We ran r²SCAN+U on CuAsTeO6 in P-31c and found that its ⟨V_Bader⟩(Cu) is 12.1 Å3, its ⟨V_Bader⟩(As) is 6.1 Å3, its ⟨V_Bader⟩(Te) is 8.9 Å3 and its ⟨V_Bader⟩(O) is 12.6 Å3.

When CrVMoO6 in P42nm is calculated with r²SCAN+U, the ⟨V_Bader⟩(Cr) is 7.6 Å3, the ⟨V_Bader⟩(V) is 6.9 Å3, the ⟨V_Bader⟩(Mo) is 9.3 Å3 and the ⟨V_Bader⟩(O) is 11.5 Å3.

When TcBe22 in Fd-3m is calculated with DFT-r2SCAN, the ⟨V_Bader⟩(Tc) is 42.0 Å3 and the ⟨V_Bader⟩(Be) is 4.2 Å3.

When Ba2BiAlO6 in Fm-3m is calculated with DFT-r2SCAN, the ⟨V_Bader⟩(Ba) is 20.9 Å3, the ⟨V_Bader⟩(Bi) is 11.9 Å3, the ⟨V_Bader⟩(Al) is 3.4 Å3 and the ⟨V_Bader⟩(O) is 12.9 Å3.

We ran r²SCAN+rVV10 on C7H7BrN2O in P-1 and found that its ⟨V_Bader⟩(C) is 9.1 Å3, its ⟨V_Bader⟩(H) is 5.2 Å3, its ⟨V_Bader⟩(O) is 20.2 Å3, its ⟨V_Bader⟩(N) is 12.4 Å3 and its ⟨V_Bader⟩(Br) is 39.7 Å3.

When SrLa2Si2 in P4/mbm is calculated with DFT-r2SCAN, the ⟨V_Bader⟩(Sr) is 21.2 Å3, the ⟨V_Bader⟩(La) is 28.3 Å3 and the ⟨V_Bader⟩(Si) is 32.5 Å3.

We ran DFT-r2SCAN on LaTaN3 in C2/m and found that its ⟨V_Bader⟩(La) is 20.9 Å3, its ⟨V_Bader⟩(Ta) is 11.5 Å3 and its ⟨V_Bader⟩(N) is 15.7 Å3.

When Mn5Sb4 in P-6m2 is calculated with DFT-r2SCAN, the ⟨V_Bader⟩(Mn) is 13.7 Å3 and the ⟨V_Bader⟩(Sb) is 29.4 Å3.

When CsTlPo2 in I4/mcm is calculated with r²SCAN+rVV10, the ⟨V_Bader⟩(Cs) is 36.5 Å3, the ⟨V_Bader⟩(Tl) is 30.3 Å3 and the ⟨V_Bader⟩(Po) is 49.7 Å3.

We ran r²SCAN+rVV10 on CsLuMnSe3 in Cmcm and found that its ⟨V_Bader⟩(Cs) is 37.3 Å3, its ⟨V_Bader⟩(Lu) is 14.5 Å3, its ⟨V_Bader⟩(Mn) is 14.0 Å3 and its ⟨V_Bader⟩(Se) is 36.5 Å3.

We ran DFT-r2SCAN on Y3PtZn3 in Imm2 and found that its ⟨V_Bader⟩(Y) is 17.7 Å3, its ⟨V_Bader⟩(Pt) is 28.0 Å3 and its ⟨V_Bader⟩(Zn) is 24.5 Å3.

We ran r²SCAN+rVV10 on C22H36N2O8S2 in P-1 and found that its ⟨V_Bader⟩(C) is 9.8 Å3, its ⟨V_Bader⟩(H) is 5.9 Å3, its ⟨V_Bader⟩(O) is 16.4 Å3, its ⟨V_Bader⟩(N) is 12.9 Å3 and its ⟨V_Bader⟩(S) is 5.2 Å3.